First-principles data

Ge2NCl (space group Pmn21)
functional: LDA
formation energy: -0.36 eV per atom

yttrium indium nickel oxide (YInNi2O6) (space group R3, No. 146)
functional: GGA-PBEsol
formation energy: -1.72 eV per atom